{"compound": "a-InGaZnO4", "system": "O atom (bonded to 2 In, 1 Ga and 1 Zn; 3.85 Å from the defect) at interstitial H (charge -1; as H on metal; nearest metals In at 1.9 Å, Zn at 2.1 Å, Ga at 2.1 Å, Zn at 2.3 Å and In at 3.1 Å)", "method": "HSE06 on r²SCAN geometries", "remark": "such values missed their lab check; a learned potential made the glass; usually not the lowest form at this charge", "quadrupole coupling C_Q of ¹⁷O [MHz]": -3.43}